DFT results

AgXe2F10P (I4/mcm)
functional: r2SCAN+rVV10
rms displacement along one axis at 0 K (Ag): 0.050 Å
rms displacement along one axis at 0 K (P): 0.049 Å
rms displacement along one axis at 0 K (Xe): 0.044 Å
rms displacement along one axis at 0 K (F): 0.077 Å

HfBa4O6 (R-3c)
functional: r²SCAN
rms displacement along one axis at 0 K (Ba): 0.038 Å
rms displacement along one axis at 0 K (Hf): 0.029 Å
rms displacement along one axis at 0 K (O): 0.063 Å

FeSrTeO6 (C2)
functional: r2SCAN+U
rms displacement along one axis at 0 K (Sr): 0.042 Å
rms displacement along one axis at 0 K (Fe): 0.039 Å
rms displacement along one axis at 0 K (Te): 0.031 Å
rms displacement along one axis at 0 K (O): 0.058 Å

Mg2NF (I41/amd)
functional: r²SCAN
rms displacement along one axis at 0 K (Mg): 0.050 Å
rms displacement along one axis at 0 K (N): 0.052 Å
rms displacement along one axis at 0 K (F): 0.066 Å

YRhTe (F-43m)
functional: r²SCAN
rms displacement along one axis at 0 K (Y): 0.037 Å
rms displacement along one axis at 0 K (Rh): 0.039 Å
rms displacement along one axis at 0 K (Te): 0.034 Å

Pt8Ti (I4/mmm)
functional: r²SCAN
rms displacement along one axis at 0 K (Ti): 0.042 Å
rms displacement along one axis at 0 K (Pt): 0.028 Å

GaFeDy3S7 (P63)
functional: r²SCAN
rms displacement along one axis at 0 K (Dy): 0.036 Å
rms displacement along one axis at 0 K (Fe): 0.051 Å
rms displacement along one axis at 0 K (Ga): 0.042 Å
rms displacement along one axis at 0 K (S): 0.050 Å

Fe3Co (Cmmm)
functional: r²SCAN
rms displacement along one axis at 0 K (Fe): 0.038 Å
rms displacement along one axis at 0 K (Co): 0.037 Å

V2Mg2BaO8 (R-3)
functional: r²SCAN
rms displacement along one axis at 0 K (Ba): 0.041 Å
rms displacement along one axis at 0 K (Mg): 0.051 Å
rms displacement along one axis at 0 K (V): 0.037 Å
rms displacement along one axis at 0 K (O): 0.059 Å

TaRb3S4 (Pnma)
functional: r2SCAN+rVV10
rms displacement along one axis at 0 K (Rb): 0.057 Å
rms displacement along one axis at 0 K (Ta): 0.037 Å
rms displacement along one axis at 0 K (S): 0.063 Å

Ca5Si2N6 (C2/m)
functional: r²SCAN
rms displacement along one axis at 0 K (Ca): 0.050 Å
rms displacement along one axis at 0 K (Si): 0.042 Å
rms displacement along one axis at 0 K (N): 0.057 Å

GaBr2 (gallium(II) bromide) (Pnna)
functional: r2SCAN+rVV10
rms displacement along one axis at 0 K (Ga): 0.062 Å
rms displacement along one axis at 0 K (Br): 0.058 Å

CoNdSi3 (I4mm)
functional: r²SCAN
rms displacement along one axis at 0 K (Nd): 0.033 Å
rms displacement along one axis at 0 K (Co): 0.037 Å
rms displacement along one axis at 0 K (Si): 0.051 Å

wurtz-kesterite SnCoLi2S4
functional: r²SCAN
rms displacement along one axis at 0 K (Li): 0.093 Å
rms displacement along one axis at 0 K (Co): 0.048 Å
rms displacement along one axis at 0 K (Sn): 0.040 Å
rms displacement along one axis at 0 K (S): 0.056 Å

C15b Cu5Zr
functional: r²SCAN
rms displacement along one axis at 0 K (Zr): 0.038 Å
rms displacement along one axis at 0 K (Cu): 0.043 Å

In2TeSe2 (I41md)
functional: r2SCAN+rVV10
rms displacement along one axis at 0 K (In): 0.046 Å
rms displacement along one axis at 0 K (Te): 0.053 Å
rms displacement along one axis at 0 K (Se): 0.048 Å

Al2Si2O7 (C2/c)
functional: r²SCAN
rms displacement along one axis at 0 K (Al): 0.042 Å
rms displacement along one axis at 0 K (Si): 0.039 Å
rms displacement along one axis at 0 K (O): 0.053 Å

Mg2Al3TiS8 (R-3m)
functional: r²SCAN
rms displacement along one axis at 0 K (Mg): 0.056 Å
rms displacement along one axis at 0 K (Al): 0.054 Å
rms displacement along one axis at 0 K (Ti): 0.046 Å
rms displacement along one axis at 0 K (S): 0.050 Å

SnK2O2 (P212121)
functional: r²SCAN
rms displacement along one axis at 0 K (K): 0.064 Å
rms displacement along one axis at 0 K (Sn): 0.040 Å
rms displacement along one axis at 0 K (O): 0.066 Å

Ni3Nb3C (Fd-3m)
functional: r²SCAN
rms displacement along one axis at 0 K (Nb): 0.037 Å
rms displacement along one axis at 0 K (Ni): 0.042 Å
rms displacement along one axis at 0 K (C): 0.051 Å

Magnéli phase Ti7O13
functional: r2SCAN+U
rms displacement along one axis at 0 K (Ti): 0.040 Å
rms displacement along one axis at 0 K (O): 0.054 Å

NiCr2O4 (nickel chromite) (Ima2)
functional: r2SCAN+U
rms displacement along one axis at 0 K (Ni): 0.040 Å
rms displacement along one axis at 0 K (Cr): 0.036 Å
rms displacement along one axis at 0 K (O): 0.050 Å

hexagonal Sb2Te (P-3m1)
functional: r2SCAN+rVV10
rms displacement along one axis at 0 K (Sb): 0.043 Å
rms displacement along one axis at 0 K (Te): 0.041 Å

MnMgO3 ilmenite
functional: r2SCAN+U
rms displacement along one axis at 0 K (Mg): 0.049 Å
rms displacement along one axis at 0 K (Mn): 0.034 Å
rms displacement along one axis at 0 K (O): 0.051 Å

MgCdS2 (R3m)
functional: r²SCAN
rms displacement along one axis at 0 K (Mg): 0.060 Å
rms displacement along one axis at 0 K (Cd): 0.046 Å
rms displacement along one axis at 0 K (S): 0.054 Å

TiRu2Si (Fm-3m)
functional: r²SCAN
rms displacement along one axis at 0 K (Ru): 0.030 Å
rms displacement along one axis at 0 K (Ti): 0.037 Å
rms displacement along one axis at 0 K (Si): 0.046 Å

α-Sr2GeN2
functional: r²SCAN
rms displacement along one axis at 0 K (Sr): 0.040 Å
rms displacement along one axis at 0 K (Ge): 0.041 Å
rms displacement along one axis at 0 K (N): 0.061 Å

AgSr2F8 (Immm)
functional: r²SCAN
rms displacement along one axis at 0 K (Ag): 0.037 Å
rms displacement along one axis at 0 K (Sr): 0.042 Å
rms displacement along one axis at 0 K (F): 0.067 Å

Cr3O4 (chromium(II,III) oxide) (I41/amd)
functional: r2SCAN+U
rms displacement along one axis at 0 K (Cr): 0.040 Å
rms displacement along one axis at 0 K (O): 0.051 Å

MgIn2S4 (magnesium indium sulfide) (Fd-3m)
functional: r²SCAN
rms displacement along one axis at 0 K (Mg): 0.058 Å
rms displacement along one axis at 0 K (In): 0.041 Å
rms displacement along one axis at 0 K (S): 0.051 Å

ZrS2 (zirconium(IV) sulfide) (P63mc)
functional: r2SCAN+rVV10
rms displacement along one axis at 0 K (Zr): 0.041 Å
rms displacement along one axis at 0 K (S): 0.049 Å

CsCl-type barium selenide
functional: r2SCAN+rVV10
rms displacement along one axis at 0 K (Ba): 0.046 Å
rms displacement along one axis at 0 K (Se): 0.047 Å